Simulation summary

compound	system	theory	remark	per-cell infrared absorption intensity for light polarized normal to the surface [km/mol]
hydroxylated α-cristobalite SiO<sub>2</sub>(101) (single silanols, 4.9 OH/nm²)	band of the Mo-N stretch of N bonded to two C and Mo (3 modes per cell) at the reacting site before the step O-Mo(NMe2)3* → O-MoH(NMe2)2* + MeN=CH2 (earlier: Mo(NMe2)4 binds at O-H and loses NMe2 as HNMe2), lateral cell size 1.6 nm²	rev-vdW-DF2	not checked against measurements; less sure, as it couples to atoms that were held	12